Simulation summary

Task: estimate the GGA-PBEsol result for orthorhombic Ga3AlP4 (space group Pmm2) (+1.12% shear strain between [100] and [010]).
Answer: E_strain 0.282 meV/atom and tangential stress 0.399 GPa